- cubic NaCaIn3P4 (space group P-43m): PBE+D4 conduction-band effective mass 0.07 m₀
- tetragonal SrPbZr2O6 (space group P4/mmm): PBEsol (remark: doubtful) conduction-band effective mass 0.82 m₀
- ZrSi2O6 (space group C222): PBE longest center-to-vertex distance in the O coordination polyhedron 1.632 Å
- orthorhombic Zn5SSe3Te (space group Imm2), (001) in-plane biaxial strain of -0.8%: PBE (remark: doubtful) one-third of the trace of the high-frequency dielectric tensor 7.465, mean long-wavelength refractive index 2.732
- monoclinic Co6Pd (space group C2/m), (100) in-plane biaxial strain of -2%: PBE total magnetic moment per atom 1.5 Bohr magnetons per atom
- orthorhombic W2Ag (space group Cmmm): r²SCAN ρ 16.35 g/cm^3, avg. NN distance rNN 2.689 Å, lattice parameter a 4.195 Å, b lattice parameter 10.70 Å, lattice constant c 4.304 Å, first-shell ⟨d⟩ at the W site 2.867 Å
- orthorhombic PtNi3Si4 (space group Amm2): MACE-MPA-0 (machine-learned potential) cell volume per atom 12 Å3/atom
- monoclinic Sc5Al2N7 (space group C2/m): PET-OMat-S (machine-learned potential) bulk elastic modulus 207 GPa
- GaAlP2 (space group Pmn21), +3% biaxial strain in the (001) plane: PBEsol (remark: doubtful) static dielectric constant ε0 12
- RuCo2Si6 (space group P-3m1), +1.5% uniaxial strain along [0001]: MACE-MPA-0 (machine-learned potential) cell volume per atom 14 Å3/atom
- orthorhombic BC2As (space group Pmm2): LDA (remark: without LO-TO splitting) highest-frequency Γ mode without LO–TO splitting 984 cm^-1
- rhombohedral calcium stannate (space group R-3), at 12 gigapascals: PBE+D3(BJ) (remark: doubtful) directionally averaged hole effective mass (harmonic mean) 2.048 m₀